Calculated properties

TaWCN [P4/mmm]; PBE; density of states N(E) averaged over approximately EF ± 0.2 eV 0.509 states/eV per atom; mean Fermi velocity ⟨vF⟩ 6.477 10⁵ m/s
HfZr2CN2 [P3m1]; LAK; density of states N(E) averaged over approximately EF ± 0.2 eV 0.280 states/eV per atom
Fe2PtPd [P4/mmm]; PBE; density of states N(E) averaged over approximately EF ± 0.2 eV 0.659 states/eV per atom; mean Fermi velocity ⟨vF⟩ 4.665 10⁵ m/s; spin polarization near the Fermi level -51.88 %; maximum site-projected spin moment 2.948 μB
Ir (iridium); r2SCAN; density of states N(E) averaged over approximately EF ± 0.2 eV 0.881 states/eV per atom; mean Fermi velocity ⟨vF⟩ 8.142 10⁵ m/s
CdGa9 [Amm2, #38], at a pressure of 2.5 GPa; r2SCAN; density of states N(E) averaged over approximately EF ± 0.2 eV 0.359 states/eV per atom
ScTe (scandium monotelluride) [P63/mmc, #194]; PBE; density of states N(E) averaged over approximately EF ± 0.2 eV 0.532 states/eV per atom
Ag2Na3 [P4/mmm, #123], at a pressure of 1 GPa; PBEsol; density of states N(E) averaged over approximately EF ± 0.2 eV 0.277 states/eV per atom
ordered Hf0.5Ti0.5N [P4/mmm, #123], uniaxial [110] strain of +0.8%; PBEsol; density of states N(E) averaged over approximately EF ± 0.2 eV 0.394 states/eV per atom; mean Fermi velocity ⟨vF⟩ 7.645 10⁵ m/s; energy relative to the unstrained structure 1.200 meV atom⁻¹; tension-positive uniaxial stress 4.726 GPa
AlC2GeZr4 [P-6m2, #187]; PBE; density of states N(E) averaged over approximately EF ± 0.2 eV 0.373 states/eV per atom
In3AlP3Bi [Amm2]; LDA; density of states N(E) averaged over approximately EF ± 0.2 eV 0.240 states/eV per atom
TiMoN2 [Pmm2]; LDA (remark: doubtful); density of states N(E) averaged over approximately EF ± 0.2 eV 0.085 states/eV per atom
B2 CoGa, uniaxial [110] strain of -2.4%; AM05; density of states N(E) averaged over approximately EF ± 0.2 eV 0.559 states/eV per atom; mean Fermi velocity ⟨vF⟩ 3.075 10⁵ m/s; energy relative to the unstrained structure 2.332 meV atom⁻¹; tension-positive uniaxial stress -3.270 GPa
1T-nickel ditelluride [P-3m1, #164]; rev-vdW-DF2; density of states N(E) averaged over approximately EF ± 0.2 eV 0.559 states/eV per atom; mean Fermi velocity ⟨vF⟩ 5.775 10⁵ m/s; orientationally averaged unscreened plasma frequency 5.202 eV; ab-plane unscreened plasma frequency 5.288 eV; bare c-axis plasma frequency ωp,c 5.025 eV; direction-averaged ρλ 12.55 10⁻¹⁶ Ω m²
L21 CuNi2Sb; WC; density of states N(E) averaged over approximately EF ± 0.2 eV 0.541 states/eV per atom; mean Fermi velocity ⟨vF⟩ 5.844 10⁵ m/s
Cu (copper); PBE; density of states N(E) averaged over approximately EF ± 0.2 eV 0.304 states/eV per atom; mean Fermi velocity ⟨vF⟩ 10.90 10⁵ m/s; polycrystalline shear modulus in the Voigt-Reuss-Hill approximation 50.79 GPa; polycrystalline Young's modulus (Hill) 135.9 GPa; ν_VRH 0.338; aggregate compressional wave velocity VP 4.849 km s⁻¹; vs lab value: shear modulus = 46.4 GPa (annealed), Young's modulus = 124 GPa (fcc), Poisson's ratio = 0.34 (isotropic), longitudinal speed of sound = 4759 m/s (annealed)
MnNiP [P-62m, #189], ε_biax = -0.8% in the (11-20) plane; PBE; density of states N(E) averaged over approximately EF ± 0.2 eV 0.618 states/eV per atom; spin polarization near the Fermi level -59.47 %; maximum site-projected spin moment 2.553 μB